Relaxed structures from a DFT study of Co(tmeda)Cl2 adsorbed on Si-terminated CoSi2(111)

They can include metastable forms and reference structures, such as a clean host or a free molecule. Learned potentials proposed many of the starting structures, and made any amorphous part.

A slab (C6Cl2Co49H16N2Si96, net moment 2.2 μB), relaxed in rev-vdW-DF2 with the first 72 atoms held:
171
Lattice="13.1029 0 0 -6.5515 11.3475 0 0 0 30" pbc="T T F"
Si 4.368 0 6
Si 10.919 0 6
Si 1.092 1.891 6
Si 7.643 1.891 6
Si -2.184 3.783 6
Si 4.368 3.783 6
Si 1.092 5.674 6
Si 7.643 5.674 6
Si -2.184 7.565 6
Si 4.368 7.565 6
Si -5.46 9.456 6
Si 1.092 9.456 6
Co 2.184 0 6.772
Co 8.735 0 6.772
Co -1.092 1.891 6.772
Co 5.46 1.891 6.772
Co 2.184 3.783 6.772
Co 8.735 3.783 6.772
Co -1.092 5.674 6.772
Co 5.459 5.674 6.772
Co -4.368 7.565 6.772
Co 2.184 7.565 6.772
Co -1.092 9.456 6.772
Co 5.459 9.456 6.772
Si 0 0 7.544
Si 6.551 0 7.544
Si 3.276 1.891 7.544
Si 9.827 1.891 7.544
Si 0 3.783 7.544
Si 6.551 3.783 7.544
Si -3.276 5.674 7.544
Si 3.276 5.674 7.544
Si 0 7.565 7.544
Si 6.551 7.565 7.544
Si -3.276 9.456 7.544
Si 3.276 9.456 7.544
Si 2.184 0 9.088
Si 8.735 0 9.088
Si -1.092 1.891 9.088
Si 5.46 1.891 9.088
Si 2.184 3.783 9.088
Si 8.735 3.783 9.088
Si -1.092 5.674 9.088
Si 5.459 5.674 9.088
Si -4.368 7.565 9.088
Si 2.184 7.565 9.088
Si -1.092 9.456 9.088
Si 5.459 9.456 9.088
Co 0 0 9.861
Co 6.551 0 9.861
Co 3.276 1.891 9.861
Co 9.827 1.891 9.861
Co 0 3.783 9.861
Co 6.551 3.783 9.861
Co -3.276 5.674 9.861
Co 3.276 5.674 9.861
Co 0 7.565 9.861
Co 6.551 7.565 9.861
Co -3.276 9.456 9.861
Co 3.276 9.456 9.861
Si 4.368 0 10.633
Si 10.919 0 10.633
Si 1.092 1.891 10.633
Si 7.643 1.891 10.633
Si -2.184 3.783 10.633
Si 4.368 3.783 10.633
Si 1.092 5.674 10.633
Si 7.643 5.674 10.633
Si -2.184 7.565 10.633
Si 4.368 7.565 10.633
Si -5.46 9.456 10.633
Si 1.092 9.456 10.633
Si 3.272 1.882 12.183
Si 9.818 1.891 12.188
Si 0.003 3.779 12.188
Si 6.543 3.776 12.182
Si -3.27 5.671 12.185
Si 3.275 5.666 12.182
Si 0 7.559 12.188
Si 6.549 7.558 12.179
Si -3.275 9.454 12.188
Si 3.27 9.454 12.185
Si -0.005 11.344 12.189
Si 6.548 11.344 12.186
Co 4.367 -0.001 12.946
Co 10.91 0.002 12.936
Co 1.091 1.885 12.944
Co 7.631 1.889 12.947
Co -2.181 3.78 12.94
Co 4.359 3.771 12.928
Co 1.096 5.67 12.946
Co 7.65 5.667 12.93
Co -2.183 7.562 12.942
Co 4.364 7.563 12.931
Co 7.642 9.45 12.937
Co 1.089 9.451 12.942
Si 2.186 0.001 13.714
Si 5.45 1.895 13.742
Si 12.011 1.887 13.714
Si 2.185 3.775 13.724
Si 8.73 3.776 13.696
Si -1.092 5.671 13.721
Si 5.464 5.667 13.692
Si 2.185 7.559 13.717
Si 8.729 7.561 13.71
Si -1.095 9.458 13.722
Si 5.457 9.451 13.691
Si 2.175 11.344 13.718
Si 4.354 3.781 15.241
Si 4.369 7.549 15.243
Si 4.368 0.023 15.276
Si 10.908 -0.001 15.251
Si 1.101 1.897 15.273
Si 7.622 1.888 15.272
Si -2.177 3.781 15.256
Si 1.093 5.664 15.264
Si 7.649 5.657 15.25
Si -2.188 7.564 15.258
Si 1.087 9.446 15.259
Si -5.458 9.462 15.255
Co 2.19 0.012 16.01
Co 12.006 1.886 16.013
Co 2.192 3.776 16.032
Co 8.733 3.769 15.98
Co -1.091 5.674 16.025
Co 5.494 5.665 15.99
Co 2.188 7.546 16.02
Co 8.71 7.555 16.009
Co 5.452 9.439 15.975
Co -1.098 9.458 16.021
Co 2.171 11.339 16.019
Co 5.436 1.922 16.061
Si 6.539 0.01 16.698
Si 9.824 1.88 16.687
Si 0.001 3.776 16.693
Si 3.314 5.67 16.731
Si 9.822 5.673 16.674
Si -0.003 7.57 16.706
Si -3.291 9.446 16.663
Si 3.273 9.451 16.677
Si 6.543 11.33 16.651
Si 6.556 3.787 16.814
Si 6.539 7.567 16.766
Si 3.259 1.893 16.872
Co 5.096 5.508 18.3
H 2.361 4.237 18.913
H -3.096 10.969 18.883
Cl 6.969 4.108 19.049
Cl 6.2 7.521 19.008
H 1.324 0.609 19.063
H 4.931 0.608 19.109
N 3.12 1.701 19.07
H 1.104 2.372 19.146
H 4.722 3.031 19.206
H 2.251 6.547 19.187
C 3.885 0.479 19.417
C 1.716 1.534 19.503
C 3.786 2.843 19.754
C 2.95 4.115 19.836
N 3.802 5.329 19.975
C 2.905 6.507 20.068
H 3.509 7.422 20.094
H 3.832 0.305 20.505
H 1.665 1.468 20.604
H 2.249 4.073 20.693
H 4.064 2.505 20.77
H 2.287 6.444 20.983
H 5.31 4.431 21.183
C 4.597 5.262 21.224
H 5.162 6.196 21.335
H 3.928 5.136 22.097
